Simulation summary

InP (space group F-43m), interstitial H at the In core of the perfect 60° dislocation, Burgers vector 1/2⟨110⟩, line along ⟨110⟩, glide plane (111), core structure: glide set, with a 5/7 ring and a single period, one defect per 16.7 Å of line by HSE06 on r²SCAN geometries (remark: the same calculation in r2SCAN missed its lab check in Si; includes the potential of a charged line, which depends on the cell) -> segregation energy to the dislocation for charge state +1, sign chosen so that positive means attraction 0.55 eV, segregation energy to the dislocation for charge state -1, sign chosen so that positive means attraction 1.41 eV
CSi (space group #186), magnesium on the silicon sublattice at the Si core of a vacancy-type Frank partial, 4H polytype, b = 1/4[0001], ξ along ⟨11-20⟩, faulted (0001) plane, lowest-energy core among those searched, 12.3 Å line length per defect by HSE06 on r²SCAN geometries (remark: the same calculation in r2SCAN missed its lab check in Si; the clean core has a lower form, which was corrected for; the core shifts or is rebuilt, so it depends on the defects' spacing) -> binding energy to the dislocation (positive = attractive) at a Fermi level 0.59 eV above the VBM 4.78 eV, binding energy to the dislocation (positive = attractive) at a Fermi level 2.27 eV above the VBM 2.18 eV
Si (space group Fd-3m), interstitial Ar at the perfect screw dislocation, Burgers vector 1/2⟨110⟩, line along ⟨110⟩, core structure: glide set, reconstructed with a double period, one defect per 15.4 Å of line by r²SCAN (remark: this method missed its lab check; the core shifts or is rebuilt, so it depends on the defects' spacing) -> binding energy to the dislocation (positive = attractive) at a Fermi level 0.21 eV above the VBM 5.41 eV, binding energy to the dislocation (positive = attractive) at a Fermi level 0.57 eV above the VBM 5.41 eV